reaction HF + B(NH2)2(NHB(OH)(NH2)) → B(NH2)3 + BF(OH)(NH2) in aqueous solution, 1 M undissociated species in pure water, implicit solvent only / ωB97M-V/SMD//B3LYP-D4 (remark: ωB97M-V favors borates' fluorination far too much, to judge by measurements; the continuum hydrates HF too weakly) / ΔrG(25 °C): -59.9 kJ/mol / electronic reaction energy ΔE: -44.8 kJ/mol
wz-AlN:Ca,Zr with 8.33% Ca and 8.33% Zr as percentages of all cation sites, (0001) film, 0% epitaxial strain, one Al40Ca4Zr4N48 SQS supercell / r2SCAN (remark: the same calculation in r2SCAN+rVV10 missed its lab check) / ion-clamped dielectric constant perpendicular to c: 4.66 / ε∞,∥: 4.88
gas-phase dissociation Ru(allyl)2(CO)2⁻ (rearranged) → Ru(allyl)(CO)2 + allyl⁻ / ωB97M-V//ωB97X-D3(BJ) (remark: not checked against measurements) / 0 K dissociation energy: 2.12 eV
a free-standing (010) film of 4 cation layers cut from non-polar orthorhombic (Pbcn) ZrO2, indexed on a 5.0 × 5.6 × 5.2 Å cell, bare / r²SCAN+rVV10 (remark: not checked against measurements; the Pbcn crystal isn't quite a minimum; it may have no barrier to the lower form; only metastable) / mean Bader charge of the cations in cation layer 1, counted inward from the surface and averaged over the two faces: 2.56 e / mean Bader charge of the cations in cation layer 2, counted inward from the surface and averaged over the two faces: 2.69 e
gaseous Sn(allyl)Cl3, name: (allyl)trichlorotin / PBE0-D3(BJ)//ωB97X-D3(BJ) (remark: not checked against measurements; not a one-electron transition, so may not be a spectrum's first strong band) / E(neutral) − E(anion) at the optimised anion geometry (weakly bound fragments): 4.29 eV
gaseous Co(CO)2(NO)(NH3), name: amminedicarbonyl(nitrosyl)cobalt / ωB97X-D3(BJ) / ∠N–Co–N: 111 °
SiCl2F2(a) → SiCl2F(a) + F(a) on the Si-terminated (10-12) face of TaSi2 / optB88-vdW//rev-vdW-DF2 (remark: the same calculation in rev-vdW-DF2 missed its lab check; the saddle is mainly another motion than the bond's breaking) / activation barrier relative to the adsorbed reactant: 0.71 eV / saddle-point energy with respect to the gaseous reactant: 0.28 eV
a-GaZnO (Ga:Zn = 2:1), O atom (bonded to 2 Ga; 1.45 Å from the defect) at interstitial H (charge +1; as a hydroxyl; nearest metals Ga at 2.2 Å, Ga at 2.3 Å, Ga at 2.6 Å, Ga at 2.8 Å and Ga at 3.4 Å) / r2SCAN (remark: not checked against measurements; a learned potential made the glass; without the cell's charged background, about 0.2 eV higher per unit of positive charge; with the core hole its sign may differ) / initial-state O 1s core-level shift (CLS) from the mean O binding energy in the defect-free film: -0.22 eV / initial-state chemical shift of the O 1s XPS binding energy from the same atom's defect-free value: 0.04 eV
pair of neutral Pd and Hf atoms in vacuum, classical trajectories on the repulsive branch of the lowest potential curve found, at the stated c.m. energy / scalar-relativistic CCSD(T) (remark: not checked against measurements; less sure, as one determinant describes the pair poorly) / elastic momentum-transfer cross section Qm at 100 eV: 4.81 Å² / elastic momentum-transfer cross section Qm at 300 eV: 3.23 Å² / elastic momentum-transfer cross section Qm at 1000 eV: 1.93 Å² / elastic momentum-transfer cross section Qm at 3000 eV: 1.09 Å²
gas-phase dissociative ionization e⁻ + GeMe(SiH3) → Ge(SiH3) + CH3⁺ + 2 e⁻ / ωB97M-V//ωB97X-D3(BJ) (remark: not checked against measurements) / 0 K thermochemical threshold energy: 12.39 eV
amorphous InGaZnO4 of low density (5.24 g/cm³), O atom (bonded to 3 In and 1 Zn; 2.75 Å from the defect) at an O vacancy holding two H (charge +2; as one H on metal and a hydroxyl; the missing O was bonded to 2 In and 2 Zn; nearest metals Zn at 1.9 Å, Zn at 2.0 Å, In at 2.3 Å, In at 2.7 Å and Ga at 3.5 Å) / r2SCAN (remark: such values missed their lab check; a learned potential made the glass) / NQCC C_Q for ¹⁷O: 3.30 MHz / electric field gradient asymmetry parameter: 0.33
cubic In2O3, point defect Ba_In, at the 8a Wyckoff position with 6 O nearest neighbours, average distance 2.18 Å / DD-RSH-CAM (remark: a lower state may be missing; a charge may not be stable; this method missed its lab check on levels) / E_ZPL (electron capture, initial charge 0): 1.92 eV / relaxation energy E_rel (electron capture, initial charge 0): 1.35 eV / avg. phonon energy (e⁻ capture at q = 0): 44 meV / Huang–Rhys factor S (lower bound, electron capture, q = 0): 30.6 / configuration-coordinate crossing-point barrier for electron capture by the 0 charge state: 0.06 eV
clean copper (111) surface, inhibitor layer of thiophene (bound by thiophene → C4H3S* + ½ H2), 1.48 nm² of surface per supercell / r²SCAN+rVV10 (remark: this method missed its lab check on layers' densities and losses; the full layer is unfavourable at 200 °C and 100 Pa) / θ_sat, until sites run out or further molecules gain over 0.5 eV less than the first: 4.7 molecules per nm²
alpha-BeO, point defect La_Be, at the chemical-potential limit giving the lowest formation energy, Δμ(La) = -0.43 eV, Δμ(Be) = -0.12 eV (elemental references) / r²SCAN with HSE06 band edges (remark: not checked against measurements) / E_form at the VBM (q = +1): 1.47 eV / formation energy (EF = Eg/2): 6.26 eV
gaseous OsO2F, name: fluorodioxoosmium / ωB97M-V without VV10//ωB97X-D3(BJ) (remark: not checked against measurements) / α_iso (static, electronic): 6.25 Å^3
a-GaZnO (Ga:Zn = 5:1), Zn atom (neighbours O at 1.90, 1.91 and 1.99 Å; nearest metal Zn at 2.94 Å; 2.82 Å from the defect) at interstitial H (charge +1; as a hydroxyl; nearest metals Zn at 2.4 Å, Ga at 2.6 Å, Ga at 2.6 Å, Zn at 2.8 Å and Zn at 2.8 Å) / r²SCAN ΔSCF (remark: not checked against measurements; a learned potential made the glass; without the cell's charged background, about 0.2 eV higher per unit of positive charge) / core-electron binding energy shift ΔCEBE of Zn 2p from the Zn mean in the defect-free film: 0.62 eV
hexagonal Sn3Pt2 in No. 194, r2SCAN-relaxed structure / LAK + Boltzmann transport with a constant mean free path (remark: the same calculation in r2SCAN missed its lab check; so anisotropic that a polycrystal's value can lie far from the mean) / ordinary Hall coefficient R0 at 295 K in a weak field parallel to a (negative for electron-like carriers): 0.871 ×10⁻¹⁰ m³/C / low-field ordinary Hall coefficient RH at 295 K for B ∥ c: 1.09 ×10⁻¹⁰ m³/C / low-field ordinary Hall constant at 295 K, averaged over field directions (positive if hole-like): 0.945 ×10⁻¹⁰ m³/C
Cl/Si0.5Ge0.5(100)-(2×1) (one Cl per dimer atom) + 3.3 O(ads) per nm², periodic surface cell, 1.23 nm² in area / r²SCAN+rVV10 (remark: a rebuilt layer, which a real surface needn't reach; from a provisional projection; one random arrangement of the alloy) / average ICOHP of intact back bonds to Ge and Si before modification, for surface Si that bonds to 1 added O: -5.40 eV / average ICOHP of intact back bonds to Ge and Si after modification, for surface Si bonded to 1 added O: -5.61 eV
monoclinic Hf0.5Zr0.5O2, space group P21/c, doped with europium (18.8% of cation sites) and containing 4.69% compensating oxygen vacancies, σ = 0, single SQS configuration, Hf13Zr13Eu6O61 / r²SCAN+rVV10 / beta angle of the monoclinic unit cell: 98.3 ° / volume/cation: 35.99 Å^3
α-quartz SiO2 in P3221, C on O's site next to interstitial F, charge +1, atom: Si with 3 O at 1.59 to 1.60 Å and 1 C at 1.91 Å, 1.9 Å from the defect / r²SCAN ΔSCF (remark: such values missed their lab check; the frozen core may make Si's shifts 10 to 20% too large) / Si 2p BE shift vs. pristine crystal: 0.91 eV / Si 2p initial-state CLS vs. defect-free bulk: 1.20 eV / final-state term of the Si 2p CLS (referenced to the defect-free bulk): -0.29 eV
gas-phase ion-pair formation e⁻ + GaMe2(hfac) → GaMe2⁺ + hfac⁻ + e⁻, hfac: hexafluoroacetylacetonato / r²SCAN-D4//ωB97X-D3(BJ) (remark: not checked against measurements) / 0 K thermochemical threshold energy: 6.83 eV
Si–O bond cleavage in SiH2(OH)–OSiH3 (HSQ cluster model) by H3PO4 in aqueous solution, 3 additional explicit water molecules, 1 M etchant, associative mechanism / B3LYP-D4/C-PCM (remark: this method missed its lab check) / Gibbs energy change at 25 °C on going from the structure at the foot of the ωB97M-V barrier to the one at its top: 70.1 kJ/mol
BF3/O-terminated TiN(111), O filling the next N layer, one in three O bearing H, molecularly adsorbed at 1.08 per nm² / rev-vdW-DF2 (remark: not checked against measurements; an idealized termination) / Ead (negative values indicate attraction to the surface): -1.28 eV
added hydrogen atom in amorphous TiSi, in one cell, at the highest saddle of the easiest endless path, with nearby atoms Si 1.71, Ti 1.73, Ti 1.74 Å away / r2SCAN (remark: a learned potential made the glass) / H Bader charge: -0.78 e / approximate partial molar volume of hydrogen (per atom): 2.7 Å^3 / maximum atomic displacement in the host (occurring for Si): 0.14 angstrom
the gas-phase reaction SiCpMe3 → SiMe3 + Cp / r²SCAN-D4//PBE0-D3(BJ) (remark: not checked against measurements) / bond-breaking enthalpy at 298 K: 292.3 kJ/mol
adsorbate-free Ru(0001), F atom (bonded to 3 Ru of the surface; one of 2 alike) of reacted F2 (split into 2 × F (on Ru)), surface coverage 0.99 nm⁻² / PBEsol ΔSCF on r²SCAN+rVV10 geometries (remark: its lab check passed, but had no case like this; other products may be lower) / F 1s core-level binding energy (CLBE, Fermi-level reference, aligned to one measured peak): 683.31 eV
the first transition state in the aqueous cleavage of the Si-O bond of Si(OSiH3)3-OH (a cluster model of SiO2) by H2F3⁻, 3 further explicit waters, etchant at 1 mol/L, associative path; at this point: Si-F forms and H transfer / B3LYP-D4/C-PCM / internuclear distance of the scissile Si–O bond to the leaving group: 1.717 angstrom / absolute value of the imaginary frequency: 173 cm⁻¹ / bond-forming Si–F distance: 2.182 angstrom / angle between the forming bond and the leaving-group bond: 178 °
bare W(110) substrate, ordered monolayer of the alkyne C14H26 (R-C≡CH → RCC* + ½ H2, R = dodecyl), molecular coverage 4.04 nm⁻², 2 per periodic cell / rev-vdW-DF2 (remark: this kind of calculation missed its lab check; such changes were mostly too negative) / Φ_coated − Φ_uncoated: -1.12 eV
a-GaZnO (Ga:Zn = 1:2), O atom (bonded to 1 Ga and 2 Zn; to 1 Ga and 3 Zn without the defect; 2.98 Å from the defect) at interstitial H (charge -1; as a hydroxyl; nearest metals Ga at 2.3 Å, Zn at 2.4 Å, Ga at 2.7 Å, Ga at 2.8 Å and Zn at 2.9 Å) / LAK on r²SCAN geometries (remark: such values missed their lab check; a learned potential made the glass; metals trap two of the electrons, and in HSE06 such forms are almost never as stable as charge +1) / NQCC C_Q for ¹⁷O: 4.70 MHz
beta-Si3N4, (Mg_Si–H_i) defect complex, charge 0, spin 1/2, about Cs symmetry, nucleus: Si with 4 N at 1.74 Å, 3.3 Å from the atom with the most spin, mean of 2 alike / HSE06 / atomic spin population (Voronoi partitioning): -0.001 electrons / p contribution to the site's PAW-sphere spin magnetisation: -0.001 electrons / Nd↑ − Nd↓ in the atom's PAW sphere: 0.001 electrons
3-atom silver cluster on the (111) surface of iridium, prior to any reaction with the substrate / r²SCAN+rVV10 (remark: this method missed its lab check) / energy of the heaped or upright form less the flat-lying form: 1.28 eV
pair of neutral Y and Ba atoms in vacuum, lowest-energy electronic state found / scalar-relativistic r²SCAN / ε_HOMO(R = 0.35 Å): -4.31 eV / ε_HOMO(R = 0.4 Å): -3.56 eV / ε_HOMO(R = 0.45 Å): -3.58 eV / ε_HOMO(R = 0.5 Å): -3.94 eV / ε_HOMO(R = 0.6 Å): -3.26 eV / ε_HOMO(R = 0.7 Å): -2.61 eV